According to GGA-PBEsol, Zr2In2Se3S3 (space group Pm) has an elastic Debye temperature of 221.2 K.
According to GGA-PBEsol, Cu3Ag (space group Pmmn) has an elastic Debye temperature of 290.8 K.
According to GGA-PBEsol, NiSrSeO6 (space group P312) has an elastic Debye temperature of 492.9 K.
At the HSE12 level, CuMgP (space group P4/nmm) shows an elastic Debye temperature of 458.6 K.
According to GGA-PBEsol, Mg3CdO4 (space group Cmmm) has an elastic Debye temperature of 647.7 K.
At the GGA-PBEsol level, SnHgCu2SeS2Te (space group Cm) shows an elastic Debye temperature of 214.3 K.
According to GGA-PBEsol, Al5Ni2Ti (space group P2/m) has an elastic Debye temperature of 488.0 K.
According to GGA-PBEsol, CuLi2Au9 (space group Cmmm) has an elastic Debye temperature of 183.0 K.
At the GGA-PBEsol level, double perovskite TaLa2LiO6 shows an elastic Debye temperature of 390.3 K.
At the BEEF-vdW level, AlRh2Ta (space group P4/mmm) shows an elastic Debye temperature of 408.6 K.
At the r²SCAN level, Cd2MgSSe2 (space group Imm2) shows an elastic Debye temperature of 214.3 K and a hole mass (harmonic mean over directions) of 0.404 m_e.
According to LDA, PdBa2Te (space group R-3m) has an elastic Debye temperature of 165.6 K.